Calculated properties

With HSE06@PBE, we obtain for Ga3PAs2 (100) in Pmn21, no. 31 (t_film = 7.9 Å) a CBM depth below vacuum of 3.74 eV. Calculations on HfVN2 (11-20) in P-6m2, no. 187 (t_film = 4.4 Å) with DFT-PBE yield a density of states within about 0.2 eV of the Fermi energy of 0.802 states/eV per atom. With DFT-r2SCAN, we obtain for neutral antisite Ta on the Hf sublattice (Ta_{Hf}) in HfTaC2 in R-3m, no. 166 (28-atom supercell) a density of states within about 0.4 eV of the Fermi energy of 0.262 states/eV per atom. With DFT-PBEsol, we obtain for a neutral As-on-Sb antisite in CuPt-ordered Ga2AsSb in R3m (28-atom cell) an average outward movement of the atoms coordinating the defect site of -0.127 angstrom and a maximum displacement of a host atom from its unrelaxed position of 0.130 angstrom.